{"compound": "Cd3V", "space_group": "Pm-3m, No. 221", "method": "DFT-PBEsol", "magnetization M [μB per atom]": 0.6}
{"compound": "Al3Cu8CoTi4", "space_group": "P4/mmm, No. 123", "method": "r2SCAN+rVV10", "magnetization M [μB per atom]": 0.3}
{"compound": "Ti2Si2O7", "space_group": "C2/m", "system": "+1.5% uniaxial strain along [010]", "method": "hybrid DFT (HSE06)", "magnetization M [μB per atom]": 0.2}
{"compound": "Cr2SrO5", "space_group": "P21/m, No. 11", "method": "DFT (r2SCAN)", "magnetization M [μB per atom]": 0.0}
{"compound": "C10H14N4NiO10", "space_group": "P-1", "method": "PBEsol+SOC", "magnetization M [μB per atom]": 0.1}
{"compound": "Pt3WTi2", "space_group": "P3m1, No. 156", "method": "DFT (r2SCAN)", "magnetization M [μB per atom]": 0.3}
{"compound": "CuMg7O8", "space_group": "R-3m, No. 166", "system": "at 10 GPa", "method": "DFT-PBEsol", "magnetization M [μB per atom]": 0.1}
{"compound": "VTiSc2O6", "space_group": "R3, No. 146", "method": "vdW-DF-cx+U", "remark": "not the ground state", "magnetization M [μB per atom]": 0.3}
{"compound": "Fe2LuSrO5", "space_group": "P4/mmm, No. 123", "method": "WC", "magnetization M [μB per atom]": 0.8}
{"compound": "Ni3Pt2Mo3Mn2", "space_group": "P4/mmm, No. 123", "system": "(110) in-plane biaxial strain of -2%", "method": "DFT (r2SCAN)", "remark": "doubtful", "magnetization M [μB per atom]": 0.9}
{"compound": "In2Pu", "space_group": "Fd-3m, No. 227", "method": "optB86b-vdW+SOC", "magnetization M [μB per atom]": 1.8}
{"compound": "praseodymium oxyselenide", "space_group": "P-3m1, No. 164", "method": "MS-B86bl", "magnetization M [μB per atom]": 0.8}